First-principles data

* Be6Al2O9 (P-31m, No. 162): DFT-r2SCAN volume 8 Å³/atom
* MgB3C2N (C2/c, No. 15): DFT-r2SCAN density 2.31 g/cm³, energy above competing phases 77 meV/atom, cohesive energy 6.24 eV/atom
* Lu4FeCo3C4 (P42/mmc), double counting: fixed, bands: r2scan, kelvin: 600: r2SCAN+DMFT at 600 K with a fixed double counting, paramagnetic paramagnet's gap by DMFT 0.0 eV, paramagnet's largest lasting local moment along one axis by DMFT 1.06 μB, largest instantaneous local moment along one axis by DMFT 1.91 μB
* YMg2PO6 (R-3, No. 148): r2SCAN+rVV10 volume 10 Å³/atom
* SnS3 (P21/m, No. 11): DFT-HSE06 calculated band gap 1.0 eV
* Y2CrC2 (Pnma), (011) surface: DFT-r2SCAN work function 2.3 eV
* YMgFe2 (R3m, No. 160): DFT-r2SCAN formation energy 0.2 eV/atom
* BiCu4O4 (P-1, No. 2): r2SCAN+rVV10 volume 13 Å³/atom